Computed values

RhBO3 [R-3c, No. 167] | G0W0 from r²SCAN | lowest direct r2SCAN+G0W0 bandgap: 2.82 eV | minimum direct gap minus fundamental gap from G0W0 on top of r2SCAN: 0.04 eV